Simulation summary

| Compound | Symmetry | Case | Theory | Remark | Result |
|---|---|---|---|---|---|
| Zn2Te3O8 | C2/c | interstitial Te | r²SCAN with HSE06 band edges | further charges may be stable | ZPL energy for electron capture by the +2 charge state 2.47 eV; structural relaxation energy after a defect of charge +2 captures an electron 1.63 eV; mean phonon energy E_ph for capture of an electron by the +2 charge state 23 meV; lower-bound estimate of the Huang–Rhys parameter S for electron trapping in charge state +2 71.4; classical NMP barrier (e⁻ capture, initial charge state +2) 0.11 eV; PL peak position for radiative electron capture by the +2 charge state 0.84 eV |
| Ag3MnSc3S8(01-12) surface | R-3m | outermost layer S (out of AgMnScS4), subsurface S, from the bulk band edges | r²SCAN | - | conduction band minimum below the vacuum level 5.4 eV |
| MnP-type ruthenium monophosphide(001) surface | - | outermost layer P, subsurface Ru | r²SCAN | - | surface energy σ 1.9 J m-2 |
| Cd2Sn2SbP3 | C2 | Sn_Cd center, defect formation energy minimized over growth conditions | r²SCAN+rVV10 with HSE06 band edges | further charges may be stable | E_f(q = +2, E_F = E_VBM) -0.22 eV; E_f(q = +1, E_F = E_VBM) 0.44 eV; E_f(q = 0, E_F = E_VBM) 1.18 eV |
| cadmium telluride | - | H_i-P_Te associate | HSE | - | total spin moment for q = 0 0 μB |
| Sc2Ge1.8Si0.2O7 | C2/m | random-alloy phase | HSE | - | energy gap to the conduction band edge at the zone-boundary point k = (0, 1, 0) 6.50 eV |
| PrMgPt(0001) surface | P-62m | outermost layer Pr3Pt, subsurface Mg3Pt2 | r²SCAN | - | E_vac − E_F 3.0 eV |
| CaPtSi3 | I4mm | neutral Si vacancy, site 4b at 0 0.5 0.24, Si-rich | r²SCAN | - | formation energy of the unrelaxed defect 1.30 eV; ΔM_tot 0.0 μB |
| Cd3BeS4 | I-42m | In on Cd's site, site 4d at 0 0.5 0.25 | r²SCAN with HSE06 band edges | further charges may be stable | number of unpaired electrons (q = +1) 0.00; number of unpaired electrons (q = 0) 1 |
| potassium hydride | Fm-3m | Cd_K center, chemical potentials set by the host's decomposition products | r²SCAN with HSE06 band edges | further charges may be stable | midgap formation energy 1.39 eV |
| YAl3N4 | Cm | Ni_i center | DD-RSH-CAM | further charges may be stable | (2+/+) double donor level above the valence band 2.35 eV; (2+/+) double donor level below the conduction band 1.95 eV; (+/0) donor level above the valence band 3.55 eV; (+/0) donor level below the conduction band 0.75 eV |
| full-Heusler Rh2MnGe(111) surface | - | outermost layer a half-occupied layer of Mn, subsurface Rh | r²SCAN | - | surface energy σ 1.8 J m-2 |
| GdAl(110) surface | Cmcm | outermost layer a half-occupied layer of Gd, subsurface a half-occupied layer of Gd and Al | r²SCAN | - | surface energy σ 1.3 J m-2 |
| gallium(III) arsenide | - | diffusion of interstitial Co, charge state +1, unpaired electrons: 2 | RPA+ on r²SCAN's orbitals | The search reached its limit of time before it had tried every likely hop, so a lower path is likelier than usual | E_m (3D) 0.55 eV |
| GaAl3N4 | Pm | Ho on Ga's site | r²SCAN with HSE06 band edges | - | ZPL energy for electron capture by the +1 charge state 4.55 eV; structural relaxation energy after a defect of charge +1 captures an electron 0.58 eV; mean phonon energy E_ph for capture of an electron by the +1 charge state 66 meV; lower-bound estimate of the Huang–Rhys parameter S for electron trapping in charge state +1 8.7; classical NMP barrier (e⁻ capture, initial charge state +1) 6.88 eV; PL peak position for radiative electron capture by the +1 charge state 3.98 eV |
| calcium oxalate | Pmna | F_O center, 4h site at (0, 0.47, 0.18) | r²SCAN with HSE06 band edges | - | emission FWHM at 300 K for hole capture in charge state 0 1.01 eV |
| ZrO2 | P21/c | Al migration by the interstitial mechanism, monoclinic, charge +3 | HSE | - | migration energy in the (1 0 0) plane 2.31 eV |
| YNb6Sn6(10-11) surface | P6/mmm | outermost layer 2 Sn, subsurface 3 Nb | r²SCAN | - | outward relaxation of surface Sn atoms relative to the slab center 0.00 Å |
| InGeTe2(10-14) surface | R-3m | outermost layer InGeTe2, subsurface InGeTe2 | r²SCAN+rVV10 | - | surface energy σ 0.4 J m-2 |
| B0.933Mn0.067N | P63/mmc | random alloy | r²SCAN+rVV10 | The cell didn't keep the structure that is given, since its atoms moved up to 1.2 Å from their sites and it was strained by 9%, so its values are those of a distorted form | formation energy per atom -1.3 eV/atom |
| niobium oxytrifluoride | Cmcm | S_F center, Wyckoff position 8g (0.22, 0.29, 0.25) | r²SCAN+rVV10 with HSE06 band edges | further charges may be stable | zero-phonon line for hole capture in charge state -1 3.19 eV; lattice relaxation energy for hole capture by the -1 charge state 1.30 eV; average vibrational quantum for hole capture by a center of charge -1 66 meV; Huang–Rhys factor (lower bound) for hole capture in the -1 charge state 19.8; classical hole capture barrier (q = -1) 0.68 eV; emission peak energy for radiative hole capture in charge state -1 1.88 eV |
| olivine-type Ca2SiSe4 | - | Co_Ca center, 4a site at (0, 0, 0) | r²SCAN+rVV10 with HSE06 band edges | - | number of unpaired electrons (q = 0) 3; number of unpaired electrons (q = -1) 2 |
| Sr3MoO6 | P2_1/c | F_O center, 4e site (0.4, 0.24, 0.06) | r²SCAN with HSE06 band edges | further charges may be stable | (+/0) donor level above the valence band 2.93 eV; (+/0) donor level below the conduction band 0.77 eV |
| NdMnGeH(100) surface | P4/nmm | outermost layer NdMnGeH, subsurface NdMnGeH | r²SCAN | - | E_vac − E_F 3.3 eV |